Relaxed structures from a DFT study of EtSH adsorbed on α-quartz SiO2(0001) with 9.7 F per nm²

They can include metastable forms and reference structures, such as a clean host or a free molecule. Learned potentials proposed many of the starting structures, and made any amorphous part.

A slab (C2F14H20O70SSi35), relaxed in r2SCAN+rVV10 with the first 56 atoms held:
142
Lattice="12.8783 0 0 -6.4392 11.153 0 0 0 31" pbc="T T F"
O 4.898 0.035 5
H 0.004 0.703 5.009
O 0.299 1.628 5
H 8.283 2.296 5.009
O 8.578 3.221 5
H 3.683 3.89 5.009
O 3.978 4.815 5
H -0.916 5.483 5.009
O -0.621 6.408 5
H 7.363 7.076 5.009
O 7.658 8.001 5
H 2.764 8.669 5.009
O 3.058 9.595 5
H -1.836 10.263 5.009
H 6.634 0.006 5.192
H 2.035 1.599 5.192
H 10.314 3.192 5.192
H 5.714 4.786 5.192
H 1.115 6.379 5.192
H -3.485 7.972 5.192
H 4.794 9.565 5.192
O 7.541 0.274 5.441
O 2.942 1.867 5.441
O -1.658 3.46 5.441
O 6.621 5.053 5.441
O 2.022 6.647 5.441
O -2.578 8.24 5.441
O 5.701 9.833 5.441
Si 4.106 0.968 6.098
Si -0.493 2.562 6.098
Si 7.786 4.155 6.098
Si 3.187 5.748 6.098
Si -1.413 7.341 6.098
Si 6.866 8.935 6.098
Si 2.267 10.528 6.098
O 9.677 0.513 6.697
O 5.077 2.107 6.697
O 0.478 3.7 6.697
O 8.757 5.293 6.697
O 4.157 6.887 6.697
O -0.442 8.48 6.697
O -5.042 10.073 6.697
O -0.869 1.538 7.291
O 7.41 3.131 7.291
O 2.81 4.724 7.291
O -1.789 6.317 7.291
O 6.49 7.911 7.291
O 1.891 9.504 7.291
O -2.709 11.097 7.291
Si 10.744 0.739 7.89
Si 6.144 2.333 7.89
Si 1.545 3.926 7.89
Si -3.054 5.519 7.89
Si 5.224 7.113 7.89
Si 0.625 8.706 7.89
Si -3.974 10.299 7.89
O 6.63 0.921 8.498
O 2.041 2.515 8.49
O 10.319 4.106 8.489
O 5.722 5.702 8.489
O 1.117 7.293 8.488
O -3.477 8.889 8.493
O 4.805 10.48 8.484
O 10.047 1.574 9.088
O 5.446 3.17 9.085
O 0.846 4.763 9.087
O 9.131 6.354 9.088
O 4.524 7.948 9.084
O -0.072 9.541 9.088
O -4.672 11.137 9.084
Si 1.718 1.478 9.688
Si 9.995 3.07 9.687
Si 5.396 4.665 9.685
Si 0.795 6.258 9.687
Si -3.804 7.85 9.688
Si 4.478 9.445 9.681
Si -0.13 11.034 9.694
O 4.846 0.133 10.323
O 0.254 1.745 10.306
O 8.53 3.334 10.305
O 3.931 4.931 10.302
O -0.667 6.525 10.313
O 7.602 8.102 10.293
O 3.011 9.716 10.29
O 7.404 0.075 10.869
O 2.811 1.675 10.862
O -1.793 3.265 10.865
O 6.485 4.857 10.864
O 1.89 6.456 10.859
O -2.717 8.043 10.87
O 5.565 9.635 10.86
Si 4.103 0.957 11.502
Si -0.485 2.562 11.489
Si 7.793 4.155 11.488
Si 3.197 5.754 11.485
Si -1.409 7.342 11.496
Si 6.88 8.936 11.477
Si 2.277 10.525 11.482
O 9.688 0.504 12.096
O 5.091 2.087 12.104
O 0.488 3.697 12.099
O 8.767 5.287 12.096
O 4.175 6.885 12.09
O -0.434 8.473 12.112
O -5.01 10.068 12.053
O -0.868 1.553 12.688
O 7.409 3.148 12.69
O 2.813 4.747 12.685
O -1.793 6.335 12.696
O 6.497 7.935 12.685
O 1.907 9.501 12.672
O -2.735 11.125 12.711
Si 10.812 0.65 13.242
Si 6.218 2.234 13.24
Si 1.612 3.849 13.24
Si -2.995 5.434 13.248
Si 5.297 7.034 13.237
Si 0.715 8.595 13.235
Si -3.953 10.245 13.267
F 6.809 0.826 13.63
F 2.188 2.439 13.637
F 10.453 4.021 13.641
F 5.863 5.62 13.634
F 1.282 7.174 13.598
F 4.941 10.39 13.636
F -3.435 8.826 13.699
F -4.73 10.916 14.447
F 10.184 1.273 14.53
F 5.598 2.836 14.544
F 0.99 4.466 14.534
F 9.251 6.053 14.534
F 4.666 7.655 14.525
F 0.134 9.202 14.551
H 5.515 0.184 15.665
H 3.259 1.717 15.84
S -2.032 10.772 16.165
C 3.573 1.15 16.716
H 1.676 0.153 17.024
H 4.291 1.745 17.28
C 2.379 0.778 17.576
H 1.852 1.679 17.893
H 2.691 0.233 18.469

A slab (C2F14H20O70SSi35), relaxed in r2SCAN+rVV10 with the first 56 atoms held:
142
Lattice="12.8783 0 0 -6.4392 11.153 0 0 0 31" pbc="T T F"
O 4.898 0.035 5
H 0.004 0.703 5.009
O 0.299 1.628 5
H 8.283 2.296 5.009
O 8.578 3.221 5
H 3.683 3.89 5.009
O 3.978 4.815 5
H -0.916 5.483 5.009
O -0.621 6.408 5
H 7.363 7.076 5.009
O 7.658 8.001 5
H 2.764 8.669 5.009
O 3.058 9.595 5
H -1.836 10.263 5.009
H 6.634 0.006 5.192
H 2.035 1.599 5.192
H 10.314 3.192 5.192
H 5.714 4.786 5.192
H 1.115 6.379 5.192
H -3.485 7.972 5.192
H 4.794 9.565 5.192
O 7.541 0.274 5.441
O 2.942 1.867 5.441
O -1.658 3.46 5.441
O 6.621 5.053 5.441
O 2.022 6.647 5.441
O -2.578 8.24 5.441
O 5.701 9.833 5.441
Si 4.106 0.968 6.098
Si -0.493 2.562 6.098
Si 7.786 4.155 6.098
Si 3.187 5.748 6.098
Si -1.413 7.341 6.098
Si 6.866 8.935 6.098
Si 2.267 10.528 6.098
O 9.677 0.513 6.697
O 5.077 2.107 6.697
O 0.478 3.7 6.697
O 8.757 5.293 6.697
O 4.157 6.887 6.697
O -0.442 8.48 6.697
O -5.042 10.073 6.697
O -0.869 1.538 7.291
O 7.41 3.131 7.291
O 2.81 4.724 7.291
O -1.789 6.317 7.291
O 6.49 7.911 7.291
O 1.891 9.504 7.291
O -2.709 11.097 7.291
Si 10.744 0.739 7.89
Si 6.144 2.333 7.89
Si 1.545 3.926 7.89
Si -3.054 5.519 7.89
Si 5.224 7.113 7.89
Si 0.625 8.706 7.89
Si -3.974 10.299 7.89
O 6.642 0.921 8.488
O 2.037 2.514 8.493
O 10.319 4.106 8.485
O 5.721 5.701 8.489
O 1.123 7.295 8.491
O -3.481 8.887 8.49
O 4.801 10.482 8.494
O 10.048 1.577 9.086
O 5.447 3.169 9.087
O 0.848 4.763 9.086
O 9.124 6.355 9.086
O 4.53 7.948 9.088
O -0.078 9.541 9.083
O -4.673 11.135 9.087
Si 1.711 1.477 9.69
Si 9.997 3.073 9.686
Si 5.396 4.665 9.687
Si 0.796 6.257 9.687
Si -3.805 7.85 9.687
Si 4.473 9.443 9.689
Si -0.126 11.036 9.683
O 4.846 0.151 10.293
O 0.248 1.74 10.312
O 8.532 3.337 10.304
O 3.931 4.931 10.303
O -0.67 6.522 10.3
O 7.61 8.118 10.31
O 3.001 9.697 10.295
O 7.398 0.07 10.864
O 2.803 1.669 10.867
O -1.788 3.279 10.857
O 6.485 4.857 10.866
O 1.883 6.447 10.868
O -2.712 8.043 10.862
O 5.559 9.635 10.873
Si 4.113 0.965 11.483
Si -0.494 2.56 11.494
Si 7.793 4.153 11.489
Si 3.19 5.742 11.491
Si -1.406 7.337 11.487
Si 6.868 8.933 11.494
Si 2.272 10.52 11.482
O 9.693 0.498 12.07
O 5.089 2.095 12.095
O 0.49 3.682 12.111
O 8.765 5.287 12.101
O 4.162 6.877 12.104
O -0.431 8.47 12.096
O -5.035 10.062 12.113
O 11.977 1.558 12.684
O 7.41 3.142 12.686
O 2.813 4.728 12.686
O -1.786 6.326 12.684
O 6.485 7.924 12.694
O 1.893 9.513 12.685
O -2.699 11.099 12.678
Si 6.211 2.241 13.241
Si 1.62 3.821 13.249
Si -2.987 5.43 13.244
Si 5.284 7.025 13.249
Si 0.692 8.616 13.241
Si -3.885 10.183 13.233
Si 10.768 0.687 13.26
F 6.778 0.828 13.637
F 2.209 2.41 13.63
F 10.457 4.017 13.638
F 1.259 7.203 13.64
F -3.311 8.763 13.593
F 5.852 5.615 13.651
F 4.885 10.437 13.708
F 10.025 1.325 14.478
F 5.582 2.864 14.528
F 9.267 6.059 14.531
F 4.662 7.658 14.537
F 0.065 9.242 14.528
F 1.017 4.439 14.55
F -4.473 10.771 14.558
H 1.144 1.553 16.03
H 6.183 10.456 15.987
S -0.185 1.705 16.153
C 12.352 0.02 16.763
H 4.826 11.146 16.867
H -5.194 10.885 17.963
C 6.6 10.853 18.076
H 6.327 9.849 18.411
H -0.12 0.414 18.85

A slab (C2F14H20O70SSi35), relaxed in r2SCAN+rVV10 with the first 56 atoms held:
142
Lattice="12.8783 0 0 -6.4392 11.153 0 0 0 31" pbc="T T F"
O 4.898 0.035 5
H 0.004 0.703 5.009
O 0.299 1.628 5
H 8.283 2.296 5.009
O 8.578 3.221 5
H 3.683 3.89 5.009
O 3.978 4.815 5
H -0.916 5.483 5.009
O -0.621 6.408 5
H 7.363 7.076 5.009
O 7.658 8.001 5
H 2.764 8.669 5.009
O 3.058 9.595 5
H -1.836 10.263 5.009
H 6.634 0.006 5.192
H 2.035 1.599 5.192
H 10.314 3.192 5.192
H 5.714 4.786 5.192
H 1.115 6.379 5.192
H -3.485 7.972 5.192
H 4.794 9.565 5.192
O 7.541 0.274 5.441
O 2.942 1.867 5.441
O -1.658 3.46 5.441
O 6.621 5.053 5.441
O 2.022 6.647 5.441
O -2.578 8.24 5.441
O 5.701 9.833 5.441
Si 4.106 0.968 6.098
Si -0.493 2.562 6.098
Si 7.786 4.155 6.098
Si 3.187 5.748 6.098
Si -1.413 7.341 6.098
Si 6.866 8.935 6.098
Si 2.267 10.528 6.098
O 9.677 0.513 6.697
O 5.077 2.107 6.697
O 0.478 3.7 6.697
O 8.757 5.293 6.697
O 4.157 6.887 6.697
O -0.442 8.48 6.697
O -5.042 10.073 6.697
O -0.869 1.538 7.291
O 7.41 3.131 7.291
O 2.81 4.724 7.291
O -1.789 6.317 7.291
O 6.49 7.911 7.291
O 1.891 9.504 7.291
O -2.709 11.097 7.291
Si 10.744 0.739 7.89
Si 6.144 2.333 7.89
Si 1.545 3.926 7.89
Si -3.054 5.519 7.89
Si 5.224 7.113 7.89
Si 0.625 8.706 7.89
Si -3.974 10.299 7.89
O 6.641 0.924 8.495
O 2.046 2.515 8.487
O 10.321 4.108 8.49
O 5.719 5.702 8.491
O 1.12 7.294 8.49
O -3.479 8.885 8.484
O 4.796 10.48 8.495
O 10.046 1.576 9.086
O 5.445 3.171 9.085
O 0.847 4.76 9.086
O 9.12 6.353 9.083
O 4.526 7.949 9.087
O -0.072 9.544 9.084
O -4.668 11.135 9.088
Si 1.722 1.479 9.686
Si 9.995 3.071 9.686
Si 5.394 4.665 9.688
Si 0.791 6.256 9.685
Si -3.81 7.849 9.68
Si 4.471 9.443 9.691
Si -0.122 11.037 9.69
O 4.852 0.149 10.307
O 0.256 1.748 10.298
O 8.53 3.336 10.304
O 3.93 4.933 10.308
O -0.681 6.513 10.29
O 7.601 8.119 10.291
O 3.008 9.702 10.316
O 7.406 0.075 10.87
O 2.811 1.673 10.865
O -1.794 3.263 10.864
O 6.485 4.859 10.866
O 1.877 6.449 10.867
O -2.724 8.041 10.86
O 5.561 9.639 10.87
Si 4.116 0.966 11.493
Si -0.482 2.562 11.484
Si 7.794 4.157 11.488
Si 3.187 5.75 11.491
Si -1.411 7.34 11.474
Si 6.873 8.933 11.483
Si 2.268 10.517 11.502
O 9.684 0.496 12.114
O 5.095 2.095 12.104
O 0.488 3.696 12.097
O 8.771 5.291 12.092
O 4.16 6.886 12.1
O -0.43 8.478 12.056
O -5.029 10.063 12.092
O -0.861 1.544 12.676
O 7.414 3.151 12.69
O 2.808 4.743 12.692
O -1.786 6.34 12.683
O 6.495 7.917 12.678
O 1.879 9.51 12.701
O -2.709 11.11 12.69
Si 10.816 0.658 13.247
Si 6.218 2.246 13.248
Si 1.607 3.841 13.247
Si -2.986 5.439 13.24
Si 5.29 7.027 13.238
Si 0.655 8.625 13.24
Si -3.91 10.209 13.242
F 6.799 0.839 13.645
F 2.179 2.428 13.636
F 10.462 4.027 13.633
F 5.847 5.613 13.64
F 1.198 7.209 13.648
F -3.342 8.796 13.636
F 4.944 10.403 13.663
F 10.203 1.31 14.528
F 5.592 2.868 14.537
F 0.979 4.46 14.535
F 9.262 6.062 14.526
F 4.678 7.666 14.528
F -0.033 9.291 14.473
F -4.542 10.833 14.527
H 2.65 10.046 15.225
C 2.625 10.063 16.316
H 8.349 0.934 16.441
H 3.199 7.744 16.504
H 0.624 10.874 16.465
H 3.63 10.281 16.677
C 1.633 11.1 16.812
S 2.12 8.418 16.925
H 1.619 11.134 17.902

A slab (C2F14H20O70SSi35), relaxed in r2SCAN+rVV10 with the first 56 atoms held:
142
Lattice="12.8783 0 0 -6.4392 11.153 0 0 0 31" pbc="T T F"
O 4.898 0.035 5
H 0.004 0.703 5.009
O 0.299 1.628 5
H 8.283 2.296 5.009
O 8.578 3.221 5
H 3.683 3.89 5.009
O 3.978 4.815 5
H -0.916 5.483 5.009
O -0.621 6.408 5
H 7.363 7.076 5.009
O 7.658 8.001 5
H 2.764 8.669 5.009
O 3.058 9.595 5
H -1.836 10.263 5.009
H 6.634 0.006 5.192
H 2.035 1.599 5.192
H 10.314 3.192 5.192
H 5.714 4.786 5.192
H 1.115 6.379 5.192
H -3.485 7.972 5.192
H 4.794 9.565 5.192
O 7.541 0.274 5.441
O 2.942 1.867 5.441
O -1.658 3.46 5.441
O 6.621 5.053 5.441
O 2.022 6.647 5.441
O -2.578 8.24 5.441
O 5.701 9.833 5.441
Si 4.106 0.968 6.098
Si -0.493 2.562 6.098
Si 7.786 4.155 6.098
Si 3.187 5.748 6.098
Si -1.413 7.341 6.098
Si 6.866 8.935 6.098
Si 2.267 10.528 6.098
O 9.677 0.513 6.697
O 5.077 2.107 6.697
O 0.478 3.7 6.697
O 8.757 5.293 6.697
O 4.157 6.887 6.697
O -0.442 8.48 6.697
O -5.042 10.073 6.697
O -0.869 1.538 7.291
O 7.41 3.131 7.291
O 2.81 4.724 7.291
O -1.789 6.317 7.291
O 6.49 7.911 7.291
O 1.891 9.504 7.291
O -2.709 11.097 7.291
Si 10.744 0.739 7.89
Si 6.144 2.333 7.89
Si 1.545 3.926 7.89
Si -3.054 5.519 7.89
Si 5.224 7.113 7.89
Si 0.625 8.706 7.89
Si -3.974 10.299 7.89
O 6.631 0.921 8.497
O 2.041 2.515 8.489
O 10.321 4.106 8.488
O 5.721 5.702 8.489
O 1.117 7.293 8.489
O -3.478 8.888 8.493
O 4.804 10.48 8.485
O 10.047 1.574 9.087
O 5.446 3.17 9.085
O 0.846 4.763 9.087
O 9.131 6.354 9.088
O 4.523 7.948 9.084
O -0.072 9.541 9.088
O -4.672 11.137 9.084
Si 1.719 1.479 9.688
Si 9.995 3.071 9.685
Si 5.395 4.665 9.686
Si 0.794 6.258 9.688
Si -3.805 7.849 9.688
Si 4.477 9.444 9.682
Si -0.129 11.035 9.694
O 4.848 0.136 10.322
O 0.254 1.746 10.306
O 8.529 3.336 10.301
O 3.93 4.93 10.302
O -0.668 6.526 10.313
O 7.6 8.101 10.292
O 3.01 9.714 10.292
O 7.405 0.077 10.868
O 2.811 1.678 10.861
O -1.794 3.264 10.865
O 6.484 4.857 10.865
O 1.889 6.456 10.86
O -2.719 8.043 10.871
O 5.564 9.634 10.861
Si 4.104 0.96 11.501
Si -0.486 2.562 11.489
Si 7.793 4.155 11.486
Si 3.196 5.754 11.485
Si -1.41 7.343 11.496
Si 6.879 8.934 11.478
Si 2.277 10.525 11.483
O 9.69 0.503 12.096
O 5.09 2.088 12.106
O 0.485 3.7 12.098
O 8.767 5.287 12.095
O 4.174 6.885 12.091
O -0.436 8.476 12.111
O -5.011 10.064 12.054
O -0.867 1.554 12.689
O 7.413 3.144 12.685
O 2.812 4.747 12.686
O -1.794 6.336 12.697
O 6.497 7.932 12.685
O 1.903 9.504 12.675
O -2.737 11.124 12.706
Si 10.813 0.65 13.242
Si 6.222 2.232 13.239
Si 1.61 3.849 13.239
Si -2.995 5.435 13.247
Si 5.296 7.033 13.238
Si 0.708 8.601 13.237
Si -3.954 10.248 13.267
F 6.81 0.823 13.628
F 2.185 2.438 13.633
F 10.454 4.022 13.641
F 5.86 5.618 13.635
F 1.275 7.18 13.606
F 4.943 10.391 13.637
F -3.432 8.835 13.712
F -4.73 10.924 14.445
F 10.183 1.272 14.53
F 5.61 2.84 14.544
F 0.99 4.465 14.535
F 9.249 6.054 14.533
F 4.665 7.654 14.525
F 0.122 9.212 14.55
H 5.556 0.192 15.765
H 3.365 1.852 15.774
S -2.06 10.853 16.178
C 3.61 1.284 16.67
H 1.645 0.409 16.919
H 4.337 1.849 17.252
C 2.362 1.001 17.488
H 1.879 1.94 17.763
H 2.606 0.459 18.402
